ordered Sc5Sb1.5As1.5 [P-62m] by DFT-r2SCAN → mean Bader charge (Sc) 1.27 e, mean Bader charge (Sb) -2.15 e, mean Bader charge (As) -2.08 e
Na5MoO4N [Cmcm] by DFT-r2SCAN → elastic constant (C44) 33.7 GPa, elastic constant (C55) 25.9 GPa, elastic constant (C66) 45.8 GPa